Compound  Space group  Case  Theory  Remark  Result
N vacancy plus H close to the interface between Al2SiO5 and the (0001) face of GaN  -  interface 1 (Al2SiO5 on Ga-polar GaN(0001)), 1.5 Å into the GaN  DFT-r2SCAN  one site in one model; shallow levels aren't counted; the passivant doesn't stay bonded at the defect; includes a wider rearrangement of the stack; its depth differs with its charge  stable charge state q at EF = EV (GaN) 4 e; thermodynamically stable charge state at EF = E_CBM in GaN 0.00 e
α-aluminium oxide  R-3c  Sc atom occupying an Al lattice site (ScAl), spin-1/2 defect with q = -1, phonon-electron scattering omitted, mean over crystal directions  PBEsol (partly with r2SCAN force constants) + T-matrix and Boltzmann transport  the same calculation in r2SCAN missed its lab check on dopants that give free carriers; the defect's scattering is probably a little low; leaves out scattering by the defect's spin or reorientation; sensitive to a small gap between the defect's levels  lattice thermal conductivity κL (300 K, 1e17 defects/cm³) 36.5 W m⁻¹ K⁻¹; lattice thermal conductivity at 300 K for a defect concentration of 1 × 10¹⁸ cm⁻³ 36.4 W m⁻¹ K⁻¹; phonon contribution to the thermal conductivity at 300 K with 1 × 10¹⁹ defects per cm³ 35.7 W m⁻¹ K⁻¹; phononic thermal conductivity at 300 K with 1 × 10²⁰ defects per cubic centimeter 31.2 W m⁻¹ K⁻¹; phonon thermal conductivity at 300 K and a defect density of 1 × 10²¹ cm⁻³ 19.7 W m⁻¹ K⁻¹
Bi3 Sb1 Te6  R-3m  interstitial As atom (As(i)), ordered structure, atoms exchanged with the bulk elements  r2SCAN+rVV10 with HSE06 band edges  a lower state may be missing; not checked against measurements  formation energy with the Fermi level at midgap 1.74 eV; favored charge state for the Fermi level at the gap center 3 e
the gas-phase ligand exchange GaF3 + SiH2I2 → GaF2I + SiH2FI  -  -  ωB97M-V//ωB97X-D3(BJ)  -  κ_Eck at 100 °C for the highest-lying TS 1; κ_Eck at 200 °C for the highest-lying TS 1; κ_Eck at 300 °C for the highest-lying TS 1; κ_Eck at 400 °C for the highest-lying TS 1
ZrSiO4  I41/amd  interstitial Mn  r2SCAN with HSE06 band edges  a lower state may be missing; such peaks were too low in GaN  PL band maximum ħω_max for radiative capture of a VBM hole in charge state +1 3.12 eV
amorphous indium gallium oxide with an atomic In:Ga ratio of 2:1  -  O atom (bonded to 2 In and 2 Ga; 2.51 Å from the defect) at an O vacancy holding two H (charge 0; as two H on metals; the missing O was bonded to 1 In and 2 Ga; nearest metals Ga at 1.9 Å, Ga at 2.0 Å, In at 2.5 Å, In at 3.1 Å and In at 3.3 Å)  LAK on r2SCAN geometries  such values missed their lab check; a learned potential made the glass  C_Q (e²qQ/h) of ¹⁷O -2.25 MHz
a-In–Ga–Zn–O with cation ratio In:Ga:Zn = 1:1:4  -  O atom (bonded to 1 In and 3 Zn; 2.88 Å from the defect) at an O vacancy holding one H (charge -1; as H on metal; the missing O was bonded to 1 Ga and 2 Zn; nearest metals Zn at 1.4 Å, Ga at 1.8 Å, Zn at 2.0 Å, Zn at 3.4 Å and In at 3.6 Å)  DFT-r2SCAN  such values missed their lab check; a learned potential made the glass; it may ionize in a larger cell; metals trap two of the electrons, and in HSE06 such forms are almost never as stable as charge +1  C_Q (e²qQ/h) of ¹⁷O -2.45 MHz; electric-field-gradient (EFG) asymmetry η 0.37
amorphous SiO2 on amorphous InGaZnO4  -  added S atom (bonded to 3 O at 1.53 to 1.56 Å; 2.8 Å into the amorphous InGaZnO4 from the interface) at an O vacancy with added S (charge +6; 2.8 Å into the amorphous InGaZnO4 from the interface) in a stack  HSE06 ΔSCF  atoms' shifts narrowly missed their lab check; one small model of the interface; includes a wider rearrangement of the stack; an unsure alignment; atoms move off their sites; the passivant doesn't stay bonded at the defect  S 2p3/2 core-level binding energy referenced to the a-InGaZnO4 VBM (calibrated against one experimental line) 166.11 eV
Zn-Hf co-doped h-BN-like GaN (8.33% Zn, 8.33% Hf of cation sites), constrained to be planar  -  εxx = εyy = -2% referred to the wurtzite phase's (0001) plane, one SQS realization, Ga40Zn4Hf4N48  r2SCAN+rVV10  -  ECN(N) 3.1; average bond distance of N to its bonded neighbors 1.842 angstrom
amorphous indium gallium oxide with an atomic In:Ga ratio of 1:1  -  O atom (bonded to 2 In and 2 Ga; 2.86 Å from the defect) at interstitial H (charge -1; as H on metal; nearest metals In at 1.8 Å, In at 2.1 Å, Ga at 2.7 Å, In at 3.2 Å and Ga at 3.4 Å)  HSE06 on r2SCAN geometries  such values missed their lab check; a learned potential made the glass; usually not the lowest form at this charge; includes a lasting rearrangement of the glass; the sign means little, as η is near 1  C_Q (e²qQ/h) of ¹⁷O 2.09 MHz
HZO  Pc  La atom occupying a Zr lattice site adjacent to an O vacancy (LaZr–VO), on the O sublattice with 1 Hf and 2 Zr neighbours, average bond length 2.11 Å, total magnetization 1 μB for q = -2 and 0 μB for q = -3  DD-r2SCAN  one charge is never the lowest (negative U); the host also self-traps holes; such values missed their lab check  vertical transition energy for radiative hole capture, initial charge state -3 4.82 eV
θ-TaN(0001), with a full layer of NH in the places of the next N  -  reaction N-Ta(NtBu)(NEt2)2* + H → N-Ta(NtBu)(NEt2)* + HNEt2 (ligand's removal by a hydrogen atom; following N-H* + Ta(NtBu)(NEt2)3 → N-Ta(NtBu)(NEt2)2* + HNEt2; the grafted Ta is bonded to one N of the surface), 0.89 nm² cell  RPBE//r2SCAN+rVV10  not checked against measurements; its electronic state is in doubt  E_ads of the unreacted molecule (negative = bound) -0.84 eV; reaction energy from separated reactants to separated products -3.66 eV; energy of reaction from isolated reactants to isolated products, at the best site identified -3.60 eV; reaction energy to the adsorbed product state, referenced to the separated reactants, before desorption -2.72 eV; desorption energy of the volatile product -0.94 eV
hexagonal lanthanum(III) oxide  -  Si atom occupying a La lattice site adjacent to an O interstitial (Si(La)–O(i)), charge +2, spin 1/2, about Cs symmetry, nucleus: La with 8 O at 2.31 to 3.20 Å, 2.59 Å from the atom with the most spin, mean of 2 alike  PBEsol on HSE06 geometries  the isotropic part lacks core polarization  isotropic hyperfine constant a_iso of ¹³⁹La -6.78 MHz; ¹³⁹La dipolar hyperfine term A_dip (A∥ = A_iso + 2A_dip) 3.40 MHz
alpha-beryllia  -  interstitial K atom (K(i)), in the most stable geometry along its diffusion pathway  DFT-HSE06  not checked against measurements  lowest eigenvalue of the elastic dipole tensor in charge state +1, with the Fermi level at the VBM (positive for lattice expansion) 31.8 eV; intermediate principal value of the elastic dipole tensor (positive = expansive) for charge state +1, Fermi level at the VBM 35.2 eV; largest eigenvalue of the defect force-dipole tensor at charge +1, with the Fermi level at the valence band edge (positive when the defect expands the lattice) 42.2 eV
reaction AlH3(N(CH3)3)* → AlH2(N(CH3)3)* + H* on Rh(111) precovered with 1.3 hfac per nm²  -  1.57 nm² cell, hfac: hexafluoroacetylacetonate  rev-vdW-DF2  -  breaking Al-H bond distance at the TS 2.20 angstrom; rigid-slab imaginary frequency at the first-order saddle point, given as a positive number 352 cm-1; total net Bader charge of the adsorbed species in the TS geometry 1.40 e; zero-point energy contribution to the forward activation barrier -0.05 eV
amorphous hydrogenated silicon carbide (a-SiC:H) containing 42 at.% hydrogen (Si40C44H60 model)  -  reaction Si-CH3 + HBr → Si-Br + CH4 of one molecule with one Si-CH3 bond, single bond site chosen for a low-lying transition state (Si–C, 1.87 Å), Si attacked with 1 H and 3 C bonded, C leaving with 3 H and 1 Si bonded at 107°, 112° and 114° to the bond  rev-vdW-DF2 on r2SCAN+rVV10 geometries  the same calculation in r2SCAN+rVV10 missed its lab check on reaction energies; the glass is a bond-switching model  reaction energy E_rxn (w.r.t. the isolated molecule and bare glass, by-product outgassed, negative if downhill) -1.19 eV
interstitial O in amorphous In-Zn oxide (In:Zn = 1:5)  -  at a site where it rests at charge 0 as a peroxide ion, with O bonded to In at 2.16 Å, In at 2.21 Å, and O bonded to Zn at 1.97 Å, Zn at 2.00 Å  HISS  a learned potential made the glass; not checked against measurements, and a related check on crystals missed; a single hole may be bound too weakly; one site in one model; includes a lasting rearrangement of the glass; a lower form of another sort isn't counted  (0/-1) thermodynamic transition level below the conduction band edge 1.09 eV; (0/-1) thermodynamic transition level above the valence band edge 1.77 eV
otherwise hydrogen-terminated Si(110) surface  -  band of the Ge-C stretch of CH3 bonded to Ge (one mode per cell) at the reacting site before the step CH3* + H* → CH4(g) (at two bonded surface atoms (Ge-CH3 and Ge-H)), cell covering 1.3 square nanometres  DFT-PBEsol  -  harmonic frequency 558 cm-1
individual V adatom on the (110) face of vanadium  -  -  transition-state theory on RPBE with PBEsol's prefactor  the same calculation in r2SCAN+rVV10 missed its lab check on barriers; functionals disagree on its spin; the slab's magnetism may be an artefact  surface-diffusion hop rate per path, lowest-barrier direction, 25 °C 4.6e+10 s⁻¹; surface-diffusion hop rate per path, lowest-barrier direction, 100 °C 1e+11 s⁻¹
interstitial F in the Nb(110) subsurface  -  1.6 F nm⁻², minimum-energy site for 2.15 Å ≤ depth ≤ 4.3 Å  r2SCAN+rVV10 on rescaled rev-vdW-DF2 geometries  the same calculation in rev-vdW-DF2 missed its lab check on pure metals  E_abs of F (gas ref. HF − 0.5 H2, exothermic negative) 0.37 eV; energy referenced to fluorine adsorbed on the surface 2.70 eV
Mo Σ5 (001) twist GB (bcc) with In  -  A = 0.99 nm² per solute  DFT-r2SCAN  this method missed its lab check  minimum segregation energy over all sites, relative to a substitutional site in bulk Mo (negative if bound) -0.75 eV
wurtzite zinc(II) oxide  -  In atom occupying a Zn lattice site adjacent to a N atom occupying an O lattice site (InZn–NO), global-minimum configuration found for each charge state  DFT-HSE06  it may have changed its form; not checked against measurements  formation enthalpy change of the defect in charge state +1 with -2% equibiaxial strain in the (001) plane, Fermi energy at the valence-band edge 200 meV
clean TiN(100) surface  -  N atom (in C6H18N3Zr; bonded to 2 C and Zr) of the adsorbed product of the step Zr(NMe2)4 → Zr(NMe2)3* + NMe2*, at a coverage of 0.86/nm²  r2SCAN+rVV10  the program warned about the relaxation's electronic state; the product may have lower forms  distance from N to its nearest bonded C neighbour 1.44 angstrom; maximum bond distance r_max(N–C) 1.45 angstrom; bond distance R(N–Zr) 2.05 angstrom; vertical position with respect to the top non-H surface atom prior to adsorption 3.5 angstrom
zinc-blende ZnSe  F-43m  N on Se's site, charge -1, no free-carrier scattering, 1e20 defects/cm³  r2SCAN + T-matrix and Boltzmann transport  this method missed its lab check on dopants that give free carriers  average phonon-defect scattering rate at 0.5 THz due to the mass difference only 0.017 ns⁻¹; average phonon-defect scattering rate at 1 THz due to the mass difference only 0.29 ns⁻¹; average phonon-defect scattering rate at 1.5 THz due to the mass difference only 1.7 ns⁻¹; average phonon-defect scattering rate at 2 THz due to the mass difference only 7.5 ns⁻¹; average phonon-defect scattering rate at 3 THz due to the mass difference only 25 ns⁻¹